First-principles data

- adatom of H on free-standing monolayer WS2 (2H) under 2% biaxial tension: dielectric-dependent range-separated hybrid r²SCAN (remark: the same atoms are lower as another defect; such values missed their lab check) transition level above valence band (+1/0) 1.40 eV, transition level below conduction band (+1/0) 1.02 eV, transition level relative to the vacuum level (+1/0) -4.92 eV
- gas-phase abstraction pathway from Ni(dmap)2 + H to Ni(CH3N(CH3)CHCH(CH3)O)(dmap) + H2, dmap: 1-dimethylamino-2-propoxide: transition-state theory with Eckart tunneling on ωB97M-V//ωB97X-D3(BJ) (remark: not checked against measurements; spin-contaminated) log10 of the rate constant in cm³ molecule⁻¹ s⁻¹ (100 °C, high-pressure limit) -14.5, log10 of the rate constant in cm³ molecule⁻¹ s⁻¹ (200 °C, high-pressure limit) -13.6, log10 of the rate constant in cm³ molecule⁻¹ s⁻¹ (300 °C, high-pressure limit) -13.1, log10 of the rate constant in cm³ molecule⁻¹ s⁻¹ (400 °C, high-pressure limit) -12.6
- Ni5Al3 intermetallic (Cmmm, no. 65), nickel-site vacancy, mmm site, 2 equivalent positions per conventional cell, b axis longer than a: PBEsol + dilute-defect thermodynamics with r²SCAN vibrations (remark: the same calculation in r2SCAN missed its lab check on diffusion in compounds) log10 of the equilibrium concentration per lattice site at 400 °C (stoichiometric crystal) -11.1, log10 of the equilibrium concentration per lattice site at 400 °C (0.2 at.% excess Al) -10.6, log10 of the equilibrium concentration per lattice site at 400 °C (0.2 at.% excess Ni) -11.6
- amorphous In-Zn oxide (In:Zn = 1:1), In atom (bonded to 6 O; 3.58 Å from the defect) at an O vacancy (charge 0; the missing O was bonded to 3 In; nearest metals In at 1.8 Å, In at 1.9 Å, In at 2.7 Å, Zn at 3.0 Å and Zn at 3.3 Å): r2SCAN (remark: not checked against measurements; a learned potential made the glass; with the core hole its sign may differ) initial-state In 1s binding-energy shift (relative to its element's mean in the defect-free film) -0.25 eV, initial-state In 1s binding-energy shift (relative to the same atom without the defect) 0.01 eV
- Sb in place of one Ru atom in the top plane of the stepped Ru(10-15) surface: r²SCAN+rVV10 on rescaled rev-vdW-DF2 geometries (remark: the same calculation in rev-vdW-DF2 missed its lab check on pure metals) substitution energy (Sb taken from gaseous SbH3 minus 3/2 H2, Ru returned to solid Ru) -4.24 eV, segregation energy (from the like site 3.9 Å deep, negative if this site is favored) -3.64 eV
- freestanding (011)-oriented Hf0.5Zr0.5O2 thin film 8 cation layers thick, cut from the ferroelectric orthorhombic Pca2_1 phase, P ∥ c, alternating Hf/Zr planes, 1 H2O(ads) per face and 1 H⁺ moved (P+ face → P− face) per 37 Å²: PBEsol on r²SCAN+rVV10 geometries (remark: not checked against measurements; sensitive to the arrangement of H) vacuum level at the polarization's positive face minus that at its negative face 0.18 eV
- H_i in a-Sn-Zn-O (Sn:Zn = 1:2), H in a hydroxyl, charge state q = -1, hydroxyl O attached to Zn at 1.95 Å and to Sn at 2.31 Å, next O 2.39 Å from this H: r2SCAN (remark: a learned potential made the glass; this method's wavenumbers just missed their lab check) harmonic O-H stretch wavenumber 3742 cm-1, O-H bond length 0.965 Å, Bader charge of H 0.57 e
- free-standing (10-10) film of 2 cation layers cut from hexagonal (P-3m1) La2O3, pristine surface, indexed using lattice parameters 3.9, 3.9 and 6.1 Å: r²SCAN+rVV10 (remark: not checked against measurements; it may have no barrier to the lower form; only metastable) surface stress along the cell's 3.93 Å edge (positive if tensile) 3.38 N/m, surface stress perpendicular to the cell's 3.93 Å edge (positive if tensile) -0.76 N/m, magnitude of the shear surface stress along the cell's 3.93 Å edge 0.19 N/m
- the reaction SiH3Cl* → SiH2Cl* + H* on Mo(111): rev-vdW-DF2 (remark: this method missed its lab check; it probably has a faster way to split) activation barrier from the adsorbed reactant 0.03 eV, energy of the transition state relative to the gas-phase reactant -1.90 eV
- non-crystalline Ga-Zn oxide of metal composition Ga:Zn = 1:2, Ga atom (bonded to 4 O; 3.85 Å from the defect) at an O vacancy holding two H (charge 0; as two H on metals; the missing O was bonded to 1 Ga and 3 Zn; nearest metals Zn at 1.6 Å, Ga at 1.9 Å, Zn at 1.9 Å, Zn at 3.0 Å and Zn at 3.2 Å): LAK on r²SCAN geometries (remark: such values missed their lab check; a learned potential made the glass) quadrupole coupling C_Q of ⁷¹Ga 12.7 MHz
- aluminum nitride AlN (P6_3mc, no. 186), gallium on the aluminum site at the (10-10) inversion domain boundary (IDB*), defect charge of 0: r2SCAN Bader charge of Ga (on the site nearest the fault plane) 1.66 e, distance from Ga to its nearest atom (on the site nearest the fault plane) 1.918 Å, Bader charge of Ga (far from the fault) 1.66 e, distance from Ga to its nearest atom (far from the fault) 1.938 Å, relaxation volume (far from the fault) 1.9 Å³
- gas-phase reaction SiCl3(NEt2) → SiHCl3 + EtN=CHMe: PBE0-D3(BJ) (remark: not checked against measurements) activation enthalpy at 298 K (one step) 274.4 kJ/mol, activation entropy at 298 K and 1 bar (one step) -1 J/(mol K)
- surface-bound SiH2I2 on silicon-terminated tetragonal WSi2(112): optB88-vdW//rev-vdW-DF2 (remark: the same calculation in rev-vdW-DF2 missed its lab check) adsorption energy (negative if bound) -0.70 eV, formation energy (against HI(g), SiH4(g) and H2(g)) -2.07 eV
- amorphous In-Ga-Zn oxide (In:Ga:Zn = 2:2:1), Ga atom (neighbours O at 1.83, 1.89, 1.95 and 2.01 Å; H at 1.82 Å; nearest metal In at 3.03 Å; 1.82 Å from the defect) at interstitial H (charge -1; as H on metal; nearest metals Ga at 1.8 Å, In at 1.9 Å, Ga at 2.8 Å, In at 3.1 Å and In at 3.3 Å): LAK ΔSCF on r²SCAN geometries (remark: not checked against measurements; a learned potential made the glass; usually not the lowest form at this charge; without the cell's charged background, about 0.2 eV higher per unit of positive charge) core-level Ga 2p binding-energy shift (relative to its element's mean in the defect-free film) -0.26 eV
- aqueous conversion of [Ru(NO3)(H2O)5]⁺ (octahedral, singlet, ligand bound by 1 O) to [Ru(NO3)(H2O)4]⁺ (octahedral, singlet, ligand bound by 2 O), balanced by liquid water; ligand, in any protonation state: nitrate: r²SCAN-D4/SMD//B3LYP-D4 with no outer waters (remark: not checked against measurements) standard Gibbs energy change at 25 °C 7.4 kJ/mol
- amorphous indium gallium zinc oxide with an atomic ratio of In:Ga:Zn = 4:1:1, Ga atom (bonded to 5 O; 3.42 Å from the defect) at an O vacancy (charge +2; the missing O was bonded to 2 In and 2 Ga; nearest metals Ga at 2.2 Å, In at 2.3 Å, In at 2.5 Å, Ga at 2.8 Å and Zn at 3.3 Å): r2SCAN (remark: such values missed their lab check; a learned potential made the glass; includes a lasting rearrangement of the glass; the sign means little, as η is near 1) quadrupole coupling C_Q of ⁷¹Ga 17.0 MHz, field-gradient asymmetry η 0.90
- alpha-quartz SiO2 (P3221), interstitial Au, charge 0, spin 1/2, about C1 symmetry, nucleus: Au with 4 O at 2.33 to 2.65 Å and 1 Si at 2.42 Å, part of the defect and with the most spin: PBEsol on HSE06 geometries (remark: transition-metal guests' couplings missed their lab check; this charge is never the stable one) isotropic ¹⁹⁷Au hyperfine coupling a 2245 MHz, axial ¹⁹⁷Au hyperfine coupling b (A∥ = a + 2b) 1.28 MHz
- (0001) slab in vacuum with 7 cation layers cleaved from bulk wurtzite GaN (space group P6_3mc), before adsorption: r²SCAN+rVV10 (remark: not checked against measurements) polar displacement in the film's middle as a share of the bulk's (along the bulk's direction) 92 %, polar displacement of the cations relative to the anions in the film's middle (in-plane magnitude) 0.000 Å, polar displacement of the cations relative to the anions in the film's middle (toward the positive face) 0.590 Å
- amorphous In-Ga-Zn oxide (In:Ga:Zn = 4:2:3), Ga atom (bonded to 5 O; to 4 O without the defect; 3.06 Å from the defect) at an O vacancy holding two H (charge +2; as one H on metal and a hydroxyl; the missing O was bonded to 3 In and 1 Zn; nearest metals In at 2.0 Å, Zn at 2.1 Å, In at 2.3 Å, In at 2.7 Å and Ga at 3.1 Å): r2SCAN (remark: not checked against measurements; a learned potential made the glass; without the cell's charged background, about 0.2 eV higher per unit of positive charge; with the core hole its sign may differ) initial-state Ga 1s binding-energy shift (relative to its element's mean in the defect-free film) 0.06 eV, initial-state Ga 1s binding-energy shift (relative to the same atom without the defect) 0.06 eV
- Ca atom adsorbed on Al-terminated Al4Ca(101) (I4/mmm phase), most stable bulk-truncated termination: RPBE (remark: the same calculation in r2SCAN missed its lab check on pure metals' adatoms; a lower path may exist; this ideal face wouldn't be stable in equilibrium) migration barrier (along [010]) 1.31 eV
- reaction 31 Mo(s) + Mo((CH3)3CN)2(N(CH3)2)2(g) → 12 Mo2C(s) + 4 Mo2N(s) + 15 H2(g): RPBE//rev-vdW-DF2 (remark: this method missed its lab check, putting depositions too far uphill) electronic reaction energy -0.88 eV, reaction free energy with each gas at 1 bar (200 °C) -12.23 eV, reaction free energy with each gas at 1 bar (300 °C) -13.83 eV, reaction free energy with each gas at 1 bar (400 °C) -15.50 eV
- a 2-atom Ru cluster on Ir(111), lowest form found, unreacted with the surface: PBEsol (remark: the same calculation in r2SCAN+rVV10 missed its lab check) binding energy per atom against isolated adatoms (positive if bound) 0.40 eV, energy to detach one atom as an isolated adatom 0.80 eV, energy per atom relative to the bulk metal 1.69 eV, binding energy per atom against free atoms (positive if bound) 6.07 eV
- Co(0001) with 1 ML of H in fcc hollow sites, (dimethylamino)trimethylsilane adsorbed, A = 0.84 nm² per cell: transition-state theory on r²SCAN+rVV10 (remark: not checked against measurements; another reaction may be faster) Arrhenius activation energy of molecular desorption (250 °C) 0.54 eV, log10 of the prefactor of molecular desorption in s⁻¹ (250 °C) 16.7, log10 of the rate constant of molecular desorption in s⁻¹ (150 °C) 10.2, log10 of the rate constant of molecular desorption in s⁻¹ (250 °C) 11.5, log10 of the rate constant of molecular desorption in s⁻¹ (350 °C) 12.3, log10 of the rate constant of molecular desorption in s⁻¹ (450 °C) 12.9
- clean RuAl(110) surface, N atom (bonded to 2 C and Si, and to Ru of the surface) of intact adsorbed SiMe3(NMe2), coverage 1.00 × 10¹⁴ cm⁻²: PBEsol ΔSCF on r²SCAN+rVV10 geometries (remark: its lab check passed, but had no case like this) core-level N 1s binding energy (from the Fermi level, calibrated to one measured line) 399.45 eV